Simulation summary

[r2SCAN] monoclinic bismuth indium tantalum oxide Bi3InTa4O16 (P2), (100)-oriented surface (remark: may be polar): surface formation energy = 1.50 J/m2
[PBEsol] trigonal scandium zirconium nitride Sc2Zr3N4 (P-3m1) (remark: the magnetic order is undecided): net magnetic moment μ = 0.04 μB per atom
[r2SCAN] trigonal AlSrSiH (P3m1): crystallographic density Dx = 3.12 g/cm³, energy relative to competing phases = -54 meV/atom, cohesive energy = 3.62 eV/atom
[r²SCAN+rVV10, harmonic] tetragonal lanthanum tin oxide La6Sn3O2 (I4/mmm): minimum optical phonon frequency at q = 0 (r2SCAN, imaginary given as negative) = 42 cm⁻¹, maximum Γ-point phonon frequency ω_max (r²SCAN, no non-analytic term correction) = 293 cm⁻¹, lowest r2SCAN phonon frequency at zone-boundary points q = G/2 (negative if imaginary) = 23 cm⁻¹, largest-magnitude imaginary frequency in the r2SCAN phonon spectrum (shown as negative, 0 if none) = 0 cm⁻¹, upper limit of the r2SCAN phonon spectrum = 328 cm⁻¹, mean phonon wavenumber at the r²SCAN level = 133 cm⁻¹
[r²SCAN+rVV10] monoclinic CrP2O7 (P2_1), (12-1)-oriented surface (remark: may be polar): surface formation energy = 0.97 J/m2
[r²SCAN+D4] rhombohedral platinum telluride PtTe (R-3m): energy of exfoliation = 37.5 meV/Å², exfoliation energy without dispersion correction = 18.69 meV/Å²
[r²SCAN+rVV10] Ni7GeC32O32 (R3), no spin: formation energy from the elements = -0.57 eV/atom
[r²SCAN+D4] rhombohedral yttrium indium selenide YInSe3 (R3m): energy of exfoliation = 20.8 meV/Å², exfoliation energy without dispersion correction = 11.16 meV/Å²
[r2SCAN] hexagonal intermetallic LuAuAl (P-62m): net magnetic moment μ = 0.00 μB per atom
[r²SCAN+rVV10] Er2CoGe6 (Cmce): weighted surface energy of the Wulff shape = 1.51 J/m2, fraction of the Wulff shape covered by the predominant {hkl} family = 23 %, degree of flatness of the equilibrium particle shape = 1.05, particle elongation (Gibbs–Wulff construction) = 1.03, equilibrium morphology sphericity = 0.95, energy of formation for a particle 5 nanometres in size = -0.337 eV/atom
[r2SCAN] tetragonal Na16Rb8Sb7AsSe32 (I-42m), (101)-oriented surface (remark: may be polar): surface formation energy = 0.36 J/m2
[r2SCAN] HoPt7 (Fm-3m), (110) surface: surface formation energy = 1.76 J/m2
[a fit to the RPA's screening (on r²SCAN's bands)] sulvanite-type TaCu3Se4: screening wavenumber = 1.25 Å⁻¹
[r2SCAN] monoclinic titanium tungsten carbide Ti4WC5 (C2/m): surface energy for the energetically favored orientation and termination = 1.59 J/m2, work function Φ for the most stable facet and termination = 3.90 eV
[r2SCAN] Ag8Hg3Ge4MoO16 (C2): bulk modulus B0 = 68 GPa
[PBEsol] triclinic zirconium tantalum rhenium carbide Zr7Ta8ReC16 (P-1): shear modulus G = 205 GPa, elastic modulus = 498 GPa
[r²SCAN+rVV10] orthorhombic Hf2Sb3Te (Pnnm): shear modulus G = 45 GPa, elastic modulus = 116 GPa
[r2SCAN] monoclinic zirconium tantalum silicide ZrTa11Si24 (C2): crystallographic density Dx = 8.73 g/cm³, energy relative to competing phases = 14 meV/atom, cohesive energy = 6.16 eV/atom, N(EF) = 0.33 per eV per atom
[r2SCAN] tetragonal barium thorium sulfide Ba2ThS4 (I-42d): crystallographic density Dx = 5.63 g/cm³, energy relative to competing phases = 81 meV/atom, cohesive energy = 5.45 eV/atom
[an optimally tuned hybrid (PBE-based, with a spin-orbit correction)] monoclinic Sc2BaSi3O10 (P2_1/m): calculated difference between the minimum direct gap and the fundamental gap with the optimally tuned hybrid functional = 0.00 eV
[r²SCAN+rVV10] Cs2CaSe2 (Ibam): shear modulus G = 5 GPa, elastic modulus = 14 GPa
[r2SCAN] orthorhombic vanadium gallium germanide V12Ga3Ge (Pmmm), (212)-oriented surface: surface formation energy = 2.19 J/m2
[r2SCAN] tetragonal intermetallic Pd8Ag (I4/mmm): V/N = 15.2 Å3/atom
[r²SCAN+D4] BiAsSe3 (Pnma): V/N = 27.2 Å3/atom
[HSE06] monoclinic Al2GeI8 (C2/m): calculated lowest direct bandgap = 3.55 eV
[r²SCAN+rVV10] NaCl-type LaN: crystallographic density Dx = 6.86 g/cm³, cohesive energy = 6.10 eV/atom; vs experimental value: density 6.9 g/cm³ (X-ray density), cohesive energy 6.26 eV per atom
[r2SCAN] Mn2FeCoP2 (Pmc21), (011) surface: surface formation energy = 1.65 J/m2
[r2SCAN] tetragonal hafnium tantalum arsenide HfTa4As4 (I4/m), (120)-oriented surface: electron work function = 4.07 eV
[HSE06] orthorhombic lanthanum lutetium gallium oxide La11LuGa20O48 (F222): net magnetic moment μ = 0.00 μB per atom
[r²SCAN+U] triclinic AlNi8B15O32 (P1): largest atomic magnetic moment = 1.72 Bohr magnetons, volume magnetization μ0M = 0.00 T, ferromagnetic stabilization energy relative to the lowest competing magnetic order = -6 meV per magnetic atom
[r²SCAN+rVV10] wurtzite-stannite Cu2ZnGeS4 (Pmn21): degree of flatness of the equilibrium particle shape = 1.3, weighted surface energy of the Wulff shape = 0.576 J/m2
[Boltzmann equation in r²SCAN+rVV10] orthorhombic lanthanum aluminum germanide La2Al2Ge (Cmcm), temperature: 300: average relative linewidth ⟨Γ/ω⟩ at 300 K from the r2SCAN phonon Boltzmann equation = 1.30 %, wave-like tunneling fraction of the lattice thermal conductivity at 300 K from the Boltzmann transport equation with r2SCAN = 2.00 %